Calculated properties

Compound & Symmetry & System & Functional & Remark & Result \\
\hline
a-Al$_2$O$_3$ (7.2 OH/nm²) bearing O-WCl$_4$* from O-H* + WCl$_5$ → O-WCl$_4$* + HCl & - & reaction WCl4* + H2 → WHCl3* + HCl, in-plane cell area 1.11 nm² & r2SCAN+rVV10 & not checked against measurements; one patch of a glass that a learned potential made; the precursor's own reaction is doubtful; the slab has a lower form & activation barrier (from the adsorbed state) 1.02 eV; transition-state energy (relative to the separated reactants) 1.00 eV; reaction energy (from the separated reactants to the adsorbed products) 0.53 eV; reaction energy (from the separated reactants to the separated products) 1.02 eV; desorption energy of the gaseous product 0.49 eV \\
gaseous SiH(SH)⁺ & - & doublet, cation of: hydrido(sulfanyl)silicon & ωB97X-D3(BJ) & - & harmonic wavenumber (mode 1 of 6 in ascending order) 490 cm-1; harmonic wavenumber (mode 2 of 6 in ascending order) 567 cm-1; harmonic wavenumber (mode 3 of 6 in ascending order) 638 cm-1; harmonic wavenumber (mode 4 of 6 in ascending order) 847 cm-1; harmonic wavenumber (mode 5 of 6 in ascending order) 2209 cm-1; harmonic wavenumber (mode 6 of 6 in ascending order) 2692 cm-1 \\
amorphous TiO2 with 4.1 OH per nm² & - & reaction MoCl5 → MoCl4* + Cl* at a full inhibitor layer of aniline (bound by aniline + OH* → C6H6N* + H2O; 2.7 per nm²), 1.46 nm² cell, gas at 10 Pa & transition-state theory on optB88-vdW//r2SCAN+rVV10 & not checked against measurements; its electronic state is in doubt; one patch of a glass that a learned potential made; the product can fall back, so it assumes a further step that takes 1 s; with estimated vibrations & log10 of the net rate per site in s⁻¹, ignoring competing reactions (250 °C) 3.7; log10 of the net rate per site in s⁻¹, ignoring competing reactions (400 °C) 0.0; log10 of the net rate per site in s⁻¹, ignoring competing reactions (550 °C) -2.6 \\
gaseous NsBu2 & - & name: di-sec-butylaminyl radical & ωB97X-D3(BJ) & - & shortest C-H bond length 1.101 Å; longest C-H bond length 1.111 Å; shortest C-C bond length 1.526 Å; longest C-C bond length 1.537 Å; C-N bond length 1.448 Å \\
(La, N) co-substituted perovskite CaTiO$_3$ (1 La on Ca sites and 1 N on O sites per 8 formula units) & - & most stable arrangement identified, P1 cell fully relaxed at 0 GPa & r2SCAN+rVV10 & not checked against measurements & largest displacement of O from its ideal site 0.46 Å; largest displacement of N from its ideal site 0.38 Å \\
Ru(0001) with an adatom & - & reaction RuCl2(PMe3)2* → RuCl2(PMe3)2(g) at the added Ru atom (originally bonded to 3 Ru), 1.57 nm² cell & RPBE//r2SCAN+rVV10 & not checked against measurements; a state may be metastable; its electronic state is in doubt & desorption energy of the etch product 1.01 eV \\
the gas-phase dissociative ionization e⁻ + Zr(OH)2 → Zr(OH)⁺ + OH + 2 e⁻ & - & - & PBE0-D3(BJ)//ωB97X-D3(BJ) & not checked against measurements; a ground state's spin is unsure & thermochemical threshold energy at 0 K 11.49 eV \\
V_O–2F complex near the interface of a-HfO$_2$ on a-InGa$_3$Zn$_2$O$_8$ & - & at a depth of 1.4 Å in amorphous InGa$_3$Zn$_2$O$_8$ from interface 1 & HSE06 hybrid DFT & one site in one model; includes a wider rearrangement of the stack; a lower structure may be missing; not checked against measurements & binding energy (positive if bound) relative to 2 free F atoms (Fermi level at the VBM of amorphous InGa3Zn2O8) 2.14 eV; binding energy (positive if bound) relative to 2 free F atoms (Fermi level at mid-gap of amorphous InGa3Zn2O8) 5.00 eV; binding energy (positive if bound) relative to 2 free F atoms (Fermi level at the CBM of amorphous InGa3Zn2O8) 7.86 eV \\
a-SiO$_2$ slab with 4.1 surface OH per nm² & - & methoxo(methyl)bis(methylcyclopentadienyl)hafnium adsorbed on a full inhibitor layer of (dimethylamino)trimethylsilane (bound by SiMe3(NMe2) + H* → SiC3H9* + C2H7N; 2.8 per nm²), less one molecule per cell,, 1.45 nm² periodic slab, gas held at 10 Pa & transition-state theory on optB88-vdW//r2SCAN+rVV10 & not checked against measurements; one patch of a glass that a learned potential made; the slab has a lower form; with estimated vibrations & log10 of the equilibrium fractional coverage by the intact molecule, ignoring reactions (250 °C) -3.6 \\
($\bar{1}$11) face of β-ZrF$_4$ & - & reaction Zr* + 4 F* + Al(CH3)3(g) → Zr vacancy + ZrF3(CH3)(g) + AlF(CH3)2(g) at a top Zr atom (originally bonded to 6 F), 1.80 nm² slab cell & ωB97M-V//r2SCAN+rVV10 & r2SCAN+rVV10 missed its lab check on which materials etch & overall reaction energy per atom removed 2.96 eV \\
isolated W adatom on a pseudomorphic Zn monolayer on Cu(100) & - & - & r2SCAN+rVV10 & this method missed its lab check on metal adatoms; the adatom is metastable, as it's lower once it enters or rearranges the surface; functionals disagree on its spin; the added element's arrangement is assumed & adsorption energy from the free atom (negative if bound) -3.100 eV \\
monoclinic HfO$_2$ & P2$_1$/c & defect pair of Ti replacing Hf and an O monovacancy (Ti$_{Hf}$–V$_{O}$), defect charge +2, O site with CN = 3, host d(O–Hf) = 2.04–2.14 Å & r2SCAN meta-GGA & such values missed their lab check & initial-state O 1s binding-energy shift from the perfect crystal (one atom 1.9 Å from the defect's centre) 0.81 eV; initial-state O 1s binding-energy shift from the perfect crystal (one atom 2.0 Å from the defect's centre) 0.89 eV; initial-state O 1s binding-energy shift from the perfect crystal (one atom 2.2 Å from the defect's centre) 0.59 eV; initial-state O 1s binding-energy shift from the perfect crystal (one atom 2.3 Å from the defect's centre) 0.31 eV; initial-state O 1s binding-energy shift from the perfect crystal (one atom 2.9 Å from the defect's centre, the lower in value of 2 sorts there) 0.59 eV; initial-state O 1s binding-energy shift from the perfect crystal (one atom 2.9 Å from the defect's centre, the higher in value of 2 sorts there) 0.89 eV \\